Simulation summary

With r²SCAN, we obtain for SrMnS2 [P2_1/c, no. 14] an average volume of strontium atoms by Bader partitioning of 19.0 Å3, an average volume of manganese atoms by Bader partitioning of 13.2 Å3 and an average volume of sulfur atoms by Bader partitioning of 30.5 Å3. Calculations on Zr2Se3 [P-31c, no. 163] with r²SCAN yield an electric field gradient Vzz at Se of -3.00 ×10²¹ V/m² and a quadrupole asymmetry parameter for selenium of 0.39. Calculations on PtRhF6 [C2, no. 5] with HSE06 yield a computed Eg (direct) of 2.41 eV. With r²SCAN, we obtain for V6MnFe [Pm-3] an average volume of vanadium atoms by Bader partitioning of 11.7 Å3, an average volume of manganese atoms by Bader partitioning of 15.9 Å3 and an average volume of iron atoms by Bader partitioning of 16.4 Å3.